Computed values

formula  space group  functional  result
Ga2AlBN4  P-42m  DFT-PBEsol  elastic constant C13 167.4 GPa; elastic constant C33 332.0 GPa; elastic constant C44 188.2 GPa; Poisson's ratio (Hill average) 0.242; Vickers hardness (empirical estimate) 21.25 GPa; longitudinal speed of sound in a polycrystal 9.046 km/s
Al2B4N5Sb  R3, rhombohedral  DFT-PBEsol  elastic constant C13 74.13 GPa; elastic constant C33 239.7 GPa; elastic constant C44 55.60 GPa; Poisson's ratio (Hill average) 0.270; longitudinal speed of sound in a polycrystal 8.532 km/s; transverse speed of sound in a polycrystal 4.786 km/s